DFT results

formula & space group & method & result \\
\hline
Al$_2$Ge$_2$O$_7$ & Fdd2, orthorhombic & HSE & calculated band-gap energy 5.43 eV \\
tetragonal AgInGeS₄ & I-4 & r²SCAN & ρ 4.27 g/cc; energy above the convex hull of competing phases -2 meV/atom; cohesive energy 3.50 eV/atom \\